DFT results

Formula, Space group, Functional, Result
monoclinic Mn4OF8, "Cc, monoclinic", r²SCAN+U, distance to the next valence band of its spin 0.00 eV
rhombohedral Ni2RuIrAl4, "R-3m, rhombohedral", r2SCAN, permittivity at 633 nm (ε1) -2.3; permittivity at 633 nm (ε2) 13
rhombohedral In2GaNpCl6, "R3, rhombohedral", r²SCAN+rVV10 shifted to the HSE06 gap, refractive index at 589 nm (across c) 2.05; refractive index at 589 nm (along c) 2.12
triclinic Cs2PbO2, "P-1, triclinic", r²SCAN+rVV10 shifted to the HSE06 gap, refractive index at 589 nm (at 46° from b) 2.05; refractive index at 589 nm (at 44° from c) 2.06; refractive index at 589 nm (at 25° from a) 2.12